Relaxed structures from a DFT study of the reaction Ga(CH3)3(g) + H* → Ga(CH3)2* + CH4(g) (exchange with a surface group; the two bonds swap partners) at a surface Ge atom next to Si on H-covered Si(001)-2×1

They can include metastable forms, forms that only their symmetry keeps from distorting, and reference structures, such as a clean host or a free molecule. Many lattices were held, and may come from another functional. Learned potentials proposed many of the starting structures, and made any amorphous part.

A slab (3 C, 1 Ga, 1 Ge, 57 H and 111 Si atoms), relaxed in r2SCAN+rVV10 with the first 64 atoms held:
173
Lattice="15.3748 0 0 0 15.3748 0 0 0 27.5" pbc="T T F"
H 1.922 0.789 6
H 5.766 0.789 6
H 9.609 0.789 6
H 13.453 0.789 6
H 1.922 3.055 6
H 5.766 3.055 6
H 9.609 3.055 6
H 13.453 3.055 6
H 1.922 4.633 6
H 5.766 4.633 6
H 9.609 4.633 6
H 13.453 4.633 6
H 1.922 6.899 6
H 5.766 6.899 6
H 9.609 6.899 6
H 13.453 6.899 6
H 1.922 8.476 6
H 5.766 8.476 6
H 9.609 8.476 6
H 13.453 8.476 6
H 1.922 10.742 6
H 5.766 10.742 6
H 9.609 10.742 6
H 13.453 10.742 6
H 1.922 12.32 6
H 5.766 12.32 6
H 9.609 12.32 6
H 13.453 12.32 6
H 1.922 14.586 6
H 5.766 14.586 6
H 9.609 14.586 6
H 13.453 14.586 6
Si 1.922 1.922 6.968
Si 5.766 1.922 6.968
Si 9.609 1.922 6.968
Si 13.453 1.922 6.968
Si 1.922 5.766 6.968
Si 5.766 5.766 6.968
Si 9.609 5.766 6.968
Si 13.453 5.766 6.968
Si 1.922 9.609 6.968
Si 5.766 9.609 6.968
Si 9.609 9.609 6.968
Si 13.453 9.609 6.968
Si 1.922 13.453 6.968
Si 5.766 13.453 6.968
Si 9.609 13.453 6.968
Si 13.453 13.453 6.968
Si 0 1.922 8.327
Si 3.844 1.922 8.327
Si 7.687 1.922 8.327
Si 11.531 1.922 8.327
Si 0 5.766 8.327
Si 3.844 5.766 8.327
Si 7.687 5.766 8.327
Si 11.531 5.766 8.327
Si 0 9.609 8.327
Si 3.844 9.609 8.327
Si 7.687 9.609 8.327
Si 11.531 9.609 8.327
Si 0 13.453 8.327
Si 3.844 13.453 8.327
Si 7.687 13.453 8.327
Si 11.531 13.453 8.327
Si 3.876 0 9.682
Si 7.654 0 9.682
Si 11.565 0 9.681
Si 15.342 0 9.682
Si 3.875 3.843 9.68
Si 7.656 3.844 9.682
Si 11.567 3.842 9.679
Si 15.342 3.843 9.681
Si 3.877 7.688 9.684
Si 7.654 7.688 9.685
Si 11.561 7.688 9.685
Si 15.342 7.688 9.684
Si 3.876 11.531 9.682
Si 7.656 11.53 9.685
Si 11.564 11.531 9.682
Si 15.343 11.531 9.683
Si 1.922 0.001 10.954
Si 9.61 0 10.952
Si 1.922 3.843 10.953
Si 9.613 3.84 10.95
Si 1.922 7.689 10.957
Si 9.606 7.69 10.961
Si 1.923 11.53 10.957
Si 9.611 11.53 10.957
Si 5.765 -0.001 11.122
Si 13.453 0.001 11.121
Si 5.763 3.84 11.118
Si 13.454 3.842 11.12
Si 5.766 7.69 11.127
Si 13.452 7.688 11.124
Si 5.764 11.532 11.123
Si 13.454 11.532 11.12
Si 1.922 1.922 12.268
Si 9.611 1.921 12.267
Si 1.92 5.765 12.266
Si 9.615 5.76 12.265
Si 1.924 9.609 12.275
Si 9.607 9.612 12.28
Si 1.921 13.454 12.267
Si 9.611 13.454 12.266
Si 5.763 1.92 12.522
Si 13.453 1.922 12.522
Si 5.756 5.761 12.516
Si 13.454 5.762 12.52
Si 5.757 9.614 12.53
Si 13.454 9.612 12.521
Si 5.763 13.453 12.524
Si 13.453 13.455 12.52
Si 7.79 5.724 13.737
Si 0.11 1.922 13.761
Si 3.733 1.922 13.762
Si 7.797 1.915 13.757
Si 11.422 1.921 13.761
Si 0.109 5.764 13.76
Si 3.73 5.764 13.76
Si 11.426 5.759 13.763
Si 0.108 9.61 13.762
Si 3.731 9.612 13.779
Si 7.787 9.647 13.768
Si 11.428 9.616 13.767
Si 0.108 13.454 13.758
Si 3.731 13.452 13.762
Si 7.798 13.46 13.757
Si 11.423 13.455 13.76
Si 0.717 0 14.978
Si 3.124 0 14.979
Si 8.407 0.001 14.977
Si 10.813 0.001 14.979
Si 0.718 3.843 14.98
Si 3.126 3.843 14.981
Si 8.405 3.828 14.981
Si 10.811 3.839 14.983
Si 0.714 7.686 14.978
Si 3.121 7.681 14.984
Ge 8.417 7.675 14.964
Si 10.861 7.686 14.986
Si 0.712 11.534 14.978
Si 3.117 11.537 14.989
Si 10.818 11.538 14.985
Si 8.413 11.555 14.99
H 5.811 9.708 16.317
H 0.182 0 16.372
H 3.657 0.001 16.373
H 7.871 0.005 16.371
H 11.346 0.002 16.374
H 0.183 3.843 16.373
H 3.661 3.847 16.375
H 7.862 3.834 16.37
H 11.342 3.838 16.378
H 7.839 7.587 16.406
H 0.177 7.682 16.371
H 3.642 7.656 16.38
H 11.379 7.682 16.383
H 0.173 11.536 16.37
H 11.352 11.543 16.378
H 3.635 11.554 16.385
H 7.892 11.576 16.385
C 5.801 9.72 17.414
H 4.803 9.408 17.731
H 5.957 10.757 17.723
H 9.37 9.861 17.754
H 5.864 6.302 18.149
Ga 7.191 8.52 18.144
C 8.99 9.214 18.551
H 9.709 8.407 18.715
C 6.631 6.743 18.792
H 7.467 6.045 18.874
H 8.955 9.822 19.462
H 6.192 6.857 19.79

A slab (3 C, 1 Ga, 1 Ge, 57 H and 111 Si atoms), relaxed in r2SCAN+rVV10 with the first 64 atoms held:
173
Lattice="15.3748 0 0 0 15.3748 0 0 0 27.5" pbc="T T F"
H 1.922 0.789 6
H 5.766 0.789 6
H 9.609 0.789 6
H 13.453 0.789 6
H 1.922 3.055 6
H 5.766 3.055 6
H 9.609 3.055 6
H 13.453 3.055 6
H 1.922 4.633 6
H 5.766 4.633 6
H 9.609 4.633 6
H 13.453 4.633 6
H 1.922 6.899 6
H 5.766 6.899 6
H 9.609 6.899 6
H 13.453 6.899 6
H 1.922 8.476 6
H 5.766 8.476 6
H 9.609 8.476 6
H 13.453 8.476 6
H 1.922 10.742 6
H 5.766 10.742 6
H 9.609 10.742 6
H 13.453 10.742 6
H 1.922 12.32 6
H 5.766 12.32 6
H 9.609 12.32 6
H 13.453 12.32 6
H 1.922 14.586 6
H 5.766 14.586 6
H 9.609 14.586 6
H 13.453 14.586 6
Si 1.922 1.922 6.968
Si 5.766 1.922 6.968
Si 9.609 1.922 6.968
Si 13.453 1.922 6.968
Si 1.922 5.766 6.968
Si 5.766 5.766 6.968
Si 9.609 5.766 6.968
Si 13.453 5.766 6.968
Si 1.922 9.609 6.968
Si 5.766 9.609 6.968
Si 9.609 9.609 6.968
Si 13.453 9.609 6.968
Si 1.922 13.453 6.968
Si 5.766 13.453 6.968
Si 9.609 13.453 6.968
Si 13.453 13.453 6.968
Si 0 1.922 8.327
Si 3.844 1.922 8.327
Si 7.687 1.922 8.327
Si 11.531 1.922 8.327
Si 0 5.766 8.327
Si 3.844 5.766 8.327
Si 7.687 5.766 8.327
Si 11.531 5.766 8.327
Si 0 9.609 8.327
Si 3.844 9.609 8.327
Si 7.687 9.609 8.327
Si 11.531 9.609 8.327
Si 0 13.453 8.327
Si 3.844 13.453 8.327
Si 7.687 13.453 8.327
Si 11.531 13.453 8.327
Si 3.876 0 9.681
Si 7.655 0 9.682
Si 11.563 0 9.681
Si 15.341 0 9.681
Si 3.878 3.844 9.684
Si 7.656 3.844 9.684
Si 11.561 3.844 9.684
Si 15.341 3.844 9.682
Si 3.878 7.686 9.684
Si 7.655 7.687 9.684
Si 11.562 7.686 9.684
Si 15.342 7.687 9.684
Si 3.877 11.531 9.681
Si 7.656 11.531 9.683
Si 11.567 11.533 9.679
Si 15.343 11.531 9.682
Si 9.615 11.533 10.95
Si 9.609 0.001 10.953
Si 1.922 3.843 10.954
Si 9.608 3.849 10.961
Si 1.923 7.687 10.956
Si 9.608 7.687 10.958
Si 1.923 11.529 10.955
Si 1.921 15.372 10.952
Si 5.765 0 11.121
Si 13.452 -0.001 11.121
Si 5.767 3.845 11.126
Si 13.452 3.843 11.121
Si 5.766 7.687 11.126
Si 13.452 7.687 11.122
Si 5.765 11.531 11.121
Si 13.454 11.531 11.12
Si 1.92 1.919 12.264
Si 9.609 1.922 12.267
Si 1.922 5.764 12.27
Si 9.602 5.77 12.282
Si 1.924 9.608 12.271
Si 9.613 9.614 12.262
Si 1.921 13.451 12.267
Si 9.61 13.453 12.266
Si 5.765 1.921 12.522
Si 13.451 1.92 12.521
Si 5.769 5.766 12.533
Si 13.449 5.764 12.521
Si 5.768 9.611 12.523
Si 13.451 9.61 12.521
Si 5.765 13.453 12.521
Si 13.452 13.452 12.521
Si 7.805 9.609 13.743
Si 0.107 1.918 13.757
Si 3.732 1.916 13.756
Si 7.797 1.917 13.76
Si 11.421 1.92 13.761
Si 0.105 5.764 13.759
Si 3.734 5.762 13.765
Si 7.796 5.767 13.782
Si 11.421 5.768 13.766
Si 0.108 9.609 13.758
Si 3.738 9.608 13.767
Si 11.421 9.606 13.76
Si 0.108 13.451 13.759
Si 3.734 13.451 13.76
Si 7.796 13.457 13.758
Si 11.421 13.452 13.76
Si 0.712 3.84 14.974
Si 3.118 3.835 14.972
Si 8.406 3.834 14.978
Si 10.813 3.842 14.979
Si 0.713 7.686 14.976
Si 3.12 7.683 14.979
Si 10.822 7.689 14.985
Si 0.716 11.529 14.977
Si 3.122 11.531 14.98
Si 8.404 11.53 14.961
Si 10.81 11.529 14.974
Si 0.716 15.372 14.977
Si 3.123 15.371 14.977
Si 8.406 15.373 14.978
Si 10.813 15.373 14.979
Ge 8.366 7.702 15.095
H 3.657 -0.001 16.371
H 0.181 3.837 16.369
H 3.639 3.815 16.37
H 7.885 3.816 16.378
H 11.343 3.838 16.375
H 0.181 7.689 16.371
H 3.641 7.672 16.378
H 11.4 7.693 16.363
H 0.182 11.53 16.372
H 3.65 11.538 16.376
H 7.883 11.527 16.362
H 11.336 11.532 16.372
H 0.182 15.372 16.371
H 7.87 15.373 16.372
H 11.346 15.372 16.374
H 5.591 9.645 16.571
H 6.183 6.021 17
Ga 7.541 8.138 17.356
C 5.998 9.339 17.536
H 4.82 5.26 17.822
C 5.822 5.659 17.971
H 5.202 8.861 18.113
H 6.311 10.236 18.08
H 6.492 4.877 18.325
H 5.78 6.466 18.702
H 8.979 6.525 18.74
C 8.663 7.565 18.856
H 9.568 8.182 18.865
H 8.155 7.683 19.816

A slab (3 C, 1 Ga, 1 Ge, 57 H and 111 Si atoms), relaxed in r2SCAN+rVV10 with the first 64 atoms held:
173
Lattice="15.3748 0 0 0 15.3748 0 0 0 27.5" pbc="T T F"
H 1.922 0.789 6
H 5.766 0.789 6
H 9.609 0.789 6
H 13.453 0.789 6
H 1.922 3.055 6
H 5.766 3.055 6
H 9.609 3.055 6
H 13.453 3.055 6
H 1.922 4.633 6
H 5.766 4.633 6
H 9.609 4.633 6
H 13.453 4.633 6
H 1.922 6.899 6
H 5.766 6.899 6
H 9.609 6.899 6
H 13.453 6.899 6
H 1.922 8.476 6
H 5.766 8.476 6
H 9.609 8.476 6
H 13.453 8.476 6
H 1.922 10.742 6
H 5.766 10.742 6
H 9.609 10.742 6
H 13.453 10.742 6
H 1.922 12.32 6
H 5.766 12.32 6
H 9.609 12.32 6
H 13.453 12.32 6
H 1.922 14.586 6
H 5.766 14.586 6
H 9.609 14.586 6
H 13.453 14.586 6
Si 1.922 1.922 6.968
Si 5.766 1.922 6.968
Si 9.609 1.922 6.968
Si 13.453 1.922 6.968
Si 1.922 5.766 6.968
Si 5.766 5.766 6.968
Si 9.609 5.766 6.968
Si 13.453 5.766 6.968
Si 1.922 9.609 6.968
Si 5.766 9.609 6.968
Si 9.609 9.609 6.968
Si 13.453 9.609 6.968
Si 1.922 13.453 6.968
Si 5.766 13.453 6.968
Si 9.609 13.453 6.968
Si 13.453 13.453 6.968
Si 0 1.922 8.327
Si 3.844 1.922 8.327
Si 7.687 1.922 8.327
Si 11.531 1.922 8.327
Si 0 5.766 8.327
Si 3.844 5.766 8.327
Si 7.687 5.766 8.327
Si 11.531 5.766 8.327
Si 0 9.609 8.327
Si 3.844 9.609 8.327
Si 7.687 9.609 8.327
Si 11.531 9.609 8.327
Si 0 13.453 8.327
Si 3.844 13.453 8.327
Si 7.687 13.453 8.327
Si 11.531 13.453 8.327
Si 3.876 0 9.682
Si 7.654 0 9.682
Si 11.566 0.001 9.68
Si 15.343 0 9.682
Si 3.875 3.843 9.68
Si 7.655 3.844 9.682
Si 11.566 3.843 9.68
Si 15.343 3.843 9.681
Si 3.876 7.688 9.685
Si 7.654 7.688 9.684
Si 11.561 7.688 9.685
Si 15.342 7.688 9.684
Si 3.876 11.531 9.683
Si 7.655 11.53 9.685
Si 11.564 11.53 9.683
Si 15.344 11.531 9.683
Si 9.613 3.84 10.949
Si 1.922 0 10.954
Si 9.611 0.001 10.95
Si 1.922 3.843 10.954
Si 1.922 7.689 10.958
Si 9.606 7.69 10.96
Si 1.923 11.529 10.957
Si 9.61 11.529 10.958
Si 5.765 -0.001 11.122
Si 13.454 0.001 11.12
Si 5.763 3.84 11.118
Si 13.455 3.842 11.12
Si 5.766 7.69 11.127
Si 13.452 7.687 11.123
Si 5.764 11.532 11.124
Si 13.454 11.532 11.121
Si 1.922 1.922 12.267
Si 9.611 1.921 12.266
Si 1.92 5.765 12.267
Si 9.614 5.76 12.263
Si 1.924 9.609 12.276
Si 9.605 9.61 12.282
Si 1.922 13.453 12.267
Si 9.612 13.455 12.264
Si 5.764 1.921 12.523
Si 13.455 1.922 12.522
Si 5.756 5.761 12.517
Si 13.455 5.762 12.52
Si 5.756 9.613 12.532
Si 13.454 9.611 12.522
Si 5.764 13.454 12.524
Si 13.454 13.455 12.519
Si 7.791 5.724 13.737
Si 0.111 1.922 13.76
Si 3.733 1.921 13.762
Si 7.798 1.915 13.756
Si 11.423 1.921 13.759
Si 0.109 5.764 13.76
Si 3.729 5.764 13.762
Si 11.426 5.759 13.76
Si 0.108 9.61 13.763
Si 3.731 9.611 13.781
Si 7.785 9.646 13.773
Si 11.426 9.614 13.767
Si 0.109 13.454 13.758
Si 3.732 13.452 13.763
Si 7.8 13.461 13.753
Si 11.424 13.455 13.757
Si 0.718 0 14.978
Si 3.125 0 14.979
Si 8.408 0 14.977
Si 10.815 0 14.978
Si 0.718 3.843 14.979
Si 3.125 3.843 14.981
Si 8.407 3.828 14.98
Si 10.813 3.84 14.981
Si 0.713 7.685 14.979
Si 3.121 7.681 14.988
Ge 8.418 7.673 14.969
Si 10.863 7.684 14.988
Si 0.712 11.534 14.979
Si 3.118 11.538 14.991
Si 10.82 11.539 14.983
Si 8.414 11.559 14.988
H 5.836 9.678 16.328
H 0.182 -0.001 16.371
H 3.658 0.001 16.373
H 7.872 0.001 16.369
H 11.35 0.002 16.371
H 0.181 3.843 16.372
H 3.661 3.845 16.374
H 7.863 3.835 16.369
H 11.347 3.841 16.374
H 7.84 7.575 16.412
H 0.174 7.68 16.371
H 3.646 7.655 16.383
H 11.385 7.676 16.384
H 0.172 11.538 16.37
H 11.357 11.544 16.375
H 3.638 11.555 16.387
H 7.889 11.588 16.38
C 5.843 9.714 17.424
H 9.409 9.94 17.679
H 5.983 10.761 17.707
H 4.856 9.39 17.764
Ga 7.268 8.559 18.159
H 5.948 6.344 18.343
C 9.068 9.29 18.49
H 9.807 8.499 18.637
C 6.756 6.811 18.911
H 7.597 6.116 18.966
H 9.049 9.901 19.4
H 6.389 6.968 19.932

A slab (3 C, 1 Ga, 1 Ge, 57 H and 111 Si atoms), relaxed in r2SCAN+rVV10 with the first 64 atoms held:
173
Lattice="15.3748 0 0 0 15.3748 0 0 0 27.5" pbc="T T F"
H 1.922 0.789 6
H 5.766 0.789 6
H 9.609 0.789 6
H 13.453 0.789 6
H 1.922 3.055 6
H 5.766 3.055 6
H 9.609 3.055 6
H 13.453 3.055 6
H 1.922 4.633 6
H 5.766 4.633 6
H 9.609 4.633 6
H 13.453 4.633 6
H 1.922 6.899 6
H 5.766 6.899 6
H 9.609 6.899 6
H 13.453 6.899 6
H 1.922 8.476 6
H 5.766 8.476 6
H 9.609 8.476 6
H 13.453 8.476 6
H 1.922 10.742 6
H 5.766 10.742 6
H 9.609 10.742 6
H 13.453 10.742 6
H 1.922 12.32 6
H 5.766 12.32 6
H 9.609 12.32 6
H 13.453 12.32 6
H 1.922 14.586 6
H 5.766 14.586 6
H 9.609 14.586 6
H 13.453 14.586 6
Si 1.922 1.922 6.968
Si 5.766 1.922 6.968
Si 9.609 1.922 6.968
Si 13.453 1.922 6.968
Si 1.922 5.766 6.968
Si 5.766 5.766 6.968
Si 9.609 5.766 6.968
Si 13.453 5.766 6.968
Si 1.922 9.609 6.968
Si 5.766 9.609 6.968
Si 9.609 9.609 6.968
Si 13.453 9.609 6.968
Si 1.922 13.453 6.968
Si 5.766 13.453 6.968
Si 9.609 13.453 6.968
Si 13.453 13.453 6.968
Si 0 1.922 8.327
Si 3.844 1.922 8.327
Si 7.687 1.922 8.327
Si 11.531 1.922 8.327
Si 0 5.766 8.327
Si 3.844 5.766 8.327
Si 7.687 5.766 8.327
Si 11.531 5.766 8.327
Si 0 9.609 8.327
Si 3.844 9.609 8.327
Si 7.687 9.609 8.327
Si 11.531 9.609 8.327
Si 0 13.453 8.327
Si 3.844 13.453 8.327
Si 7.687 13.453 8.327
Si 11.531 13.453 8.327
Si 3.876 0 9.682
Si 7.655 0 9.682
Si 11.566 0 9.681
Si 15.342 0 9.683
Si 3.876 3.843 9.681
Si 7.656 3.844 9.683
Si 11.566 3.843 9.681
Si 15.343 3.844 9.682
Si 3.876 7.687 9.684
Si 7.655 7.687 9.684
Si 11.562 7.687 9.685
Si 15.341 7.687 9.684
Si 3.875 11.532 9.681
Si 7.655 11.531 9.683
Si 11.566 11.531 9.681
Si 15.343 11.531 9.682
Si 1.922 0 10.955
Si 9.611 0 10.951
Si 1.923 3.844 10.955
Si 9.613 3.842 10.953
Si 1.921 7.687 10.956
Si 9.607 7.687 10.96
Si 1.922 11.531 10.955
Si 9.612 11.532 10.952
Si 5.764 0 11.121
Si 13.453 0 11.123
Si 5.764 3.841 11.12
Si 13.454 3.842 11.122
Si 5.766 7.687 11.124
Si 13.451 7.687 11.126
Si 5.763 11.534 11.12
Si 13.454 11.532 11.122
Si 1.922 1.922 12.269
Si 9.611 1.92 12.266
Si 1.921 5.765 12.27
Si 9.613 5.761 12.271
Si 1.921 9.609 12.27
Si 9.61 9.613 12.27
Si 1.922 13.453 12.269
Si 9.612 13.454 12.265
Si 5.765 1.921 12.523
Si 13.453 1.922 12.524
Si 5.758 5.761 12.52
Si 13.454 5.762 12.525
Si 5.756 9.613 12.52
Si 13.453 9.612 12.523
Si 5.764 13.454 12.522
Si 13.453 13.453 12.524
Si 7.79 5.725 13.748
Si 7.787 9.648 13.749
Si 0.11 1.922 13.762
Si 3.734 1.922 13.762
Si 7.798 1.915 13.756
Si 11.421 1.921 13.761
Si 0.11 5.765 13.764
Si 3.732 5.765 13.765
Si 11.425 5.757 13.769
Si 0.109 9.61 13.763
Si 3.73 9.609 13.766
Si 11.423 9.618 13.765
Si 0.11 13.453 13.762
Si 3.734 13.453 13.762
Si 7.798 13.46 13.753
Si 11.421 13.451 13.762
Si 0.718 0 14.98
Si 3.126 0 14.98
Si 8.406 -0.001 14.977
Si 10.814 -0.001 14.979
Si 0.719 3.843 14.982
Si 3.127 3.843 14.984
Si 8.403 3.825 14.987
Si 10.811 3.836 14.99
Si 0.718 7.687 14.982
Si 3.126 7.687 14.986
Ge 8.414 7.687 14.965
Si 10.861 7.689 14.988
Si 0.718 11.532 14.981
Si 3.125 11.533 14.982
Si 10.809 11.536 14.99
Si 8.401 11.551 14.983
H 0.184 0 16.373
H 3.66 -0.001 16.374
H 11.347 0 16.373
H 0.183 3.843 16.375
H 3.663 3.844 16.376
H 7.844 3.821 16.369
H 11.352 3.829 16.38
H 0.181 7.687 16.375
H 3.661 7.685 16.379
H 7.777 7.685 16.386
H 11.392 7.691 16.38
H 0.183 11.532 16.374
H 3.659 11.535 16.375
H 11.346 11.54 16.382
H 7.84 11.561 16.364
H 7.868 15.371 16.369
H 9.975 5.881 17.53
H 10.041 9.367 17.887
H 5.857 6.576 18.243
H 8.484 10.151 18.226
H 8.717 5.031 18.44
C 9.325 5.938 18.408
Ga 8.234 7.581 18.405
H 5.759 8.348 18.353
C 9.143 9.328 18.51
C 6.289 7.463 18.715
H 9.984 5.936 19.283
H 9.463 9.504 19.543
H 6.102 7.386 19.793

A slab (2 C, 1 Ga, 1 Ge, 53 H and 111 Si atoms), relaxed in r2SCAN+rVV10 with the first 64 atoms held:
168
Lattice="15.3748 0 0 0 15.3748 0 0 0 27.5" pbc="T T F"
H 1.922 0.789 6
H 5.766 0.789 6
H 9.609 0.789 6
H 13.453 0.789 6
H 1.922 3.055 6
H 5.766 3.055 6
H 9.609 3.055 6
H 13.453 3.055 6
H 1.922 4.633 6
H 5.766 4.633 6
H 9.609 4.633 6
H 13.453 4.633 6
H 1.922 6.899 6
H 5.766 6.899 6
H 9.609 6.899 6
H 13.453 6.899 6
H 1.922 8.476 6
H 5.766 8.476 6
H 9.609 8.476 6
H 13.453 8.476 6
H 1.922 10.742 6
H 5.766 10.742 6
H 9.609 10.742 6
H 13.453 10.742 6
H 1.922 12.32 6
H 5.766 12.32 6
H 9.609 12.32 6
H 13.453 12.32 6
H 1.922 14.586 6
H 5.766 14.586 6
H 9.609 14.586 6
H 13.453 14.586 6
Si 1.922 1.922 6.968
Si 5.766 1.922 6.968
Si 9.609 1.922 6.968
Si 13.453 1.922 6.968
Si 1.922 5.766 6.968
Si 5.766 5.766 6.968
Si 9.609 5.766 6.968
Si 13.453 5.766 6.968
Si 1.922 9.609 6.968
Si 5.766 9.609 6.968
Si 9.609 9.609 6.968
Si 13.453 9.609 6.968
Si 1.922 13.453 6.968
Si 5.766 13.453 6.968
Si 9.609 13.453 6.968
Si 13.453 13.453 6.968
Si 0 1.922 8.327
Si 3.844 1.922 8.327
Si 7.687 1.922 8.327
Si 11.531 1.922 8.327
Si 0 5.766 8.327
Si 3.844 5.766 8.327
Si 7.687 5.766 8.327
Si 11.531 5.766 8.327
Si 0 9.609 8.327
Si 3.844 9.609 8.327
Si 7.687 9.609 8.327
Si 11.531 9.609 8.327
Si 0 13.453 8.327
Si 3.844 13.453 8.327
Si 7.687 13.453 8.327
Si 11.531 13.453 8.327
Si 3.876 0 9.682
Si 7.655 0 9.682
Si 11.564 0 9.682
Si 15.341 0 9.683
Si 3.877 3.844 9.682
Si 7.657 3.844 9.683
Si 11.564 3.843 9.682
Si 15.342 3.844 9.682
Si 3.877 7.687 9.683
Si 7.655 7.687 9.683
Si 11.562 7.687 9.684
Si 15.341 7.688 9.684
Si 3.877 11.531 9.682
Si 7.656 11.531 9.683
Si 11.566 11.532 9.68
Si 15.343 11.531 9.683
Si 1.921 0 10.955
Si 9.61 0 10.954
Si 1.922 3.843 10.954
Si 9.611 3.845 10.956
Si 1.922 7.688 10.955
Si 9.608 7.687 10.957
Si 1.923 11.53 10.956
Si 9.613 11.531 10.953
Si 5.764 0 11.121
Si 13.452 0 11.123
Si 5.767 3.844 11.122
Si 13.453 3.843 11.122
Si 5.766 7.688 11.124
Si 13.451 7.687 11.125
Si 5.765 11.531 11.121
Si 13.453 11.531 11.122
Si 1.922 1.922 12.268
Si 9.61 1.922 12.267
Si 1.92 5.765 12.267
Si 9.608 5.766 12.272
Si 1.923 9.608 12.272
Si 9.608 9.611 12.267
Si 1.922 13.452 12.268
Si 9.61 13.453 12.266
Si 5.765 1.921 12.521
Si 13.452 1.922 12.524
Si 5.769 5.765 12.524
Si 13.449 5.764 12.525
Si 5.767 9.611 12.523
Si 13.45 9.609 12.525
Si 5.765 13.453 12.521
Si 13.452 13.452 12.523
Si 0.109 1.921 13.762
Si 3.735 1.92 13.76
Si 7.796 1.917 13.757
Si 11.42 1.922 13.764
Si 0.108 5.764 13.761
Si 3.735 5.763 13.757
Si 7.8 5.763 13.762
Si 11.417 5.765 13.767
Si 0.108 9.609 13.762
Si 3.738 9.609 13.766
Si 7.8 9.613 13.751
Si 11.417 9.606 13.765
Si 0.109 13.452 13.761
Si 3.734 13.452 13.761
Si 7.796 13.457 13.758
Si 11.42 13.452 13.761
Si 0.718 -0.001 14.979
Si 3.126 -0.001 14.979
Si 8.405 -0.001 14.977
Si 10.812 -0.001 14.979
Si 0.719 3.843 14.979
Si 3.126 3.843 14.977
Si 8.398 3.837 14.972
Si 10.806 3.842 14.982
Si 0.717 7.686 14.978
Si 3.124 7.682 14.977
Si 10.818 7.685 14.988
Si 0.717 11.531 14.98
Si 3.125 11.532 14.982
Si 8.399 11.534 14.968
Si 10.807 11.531 14.977
Ge 8.361 7.696 15.083
H 0.185 -0.001 16.374
H 3.66 -0.001 16.373
H 7.869 -0.001 16.37
H 11.344 -0.001 16.374
H 0.186 3.843 16.374
H 3.663 3.847 16.371
H 7.859 3.829 16.366
H 11.336 3.843 16.378
H 0.187 7.684 16.374
H 3.65 7.669 16.375
H 11.39 7.687 16.368
H 0.184 11.532 16.374
H 3.657 11.537 16.377
H 7.868 11.532 16.365
H 11.338 11.534 16.373
H 5.626 9.564 16.763
Ga 7.393 7.762 17.316
C 6.058 9.15 17.677
H 6.55 9.968 18.216
H 8.181 5.508 18.251
H 5.257 8.766 18.314
C 8.054 6.509 18.668
H 9.041 6.849 19.001
H 7.395 6.462 19.537
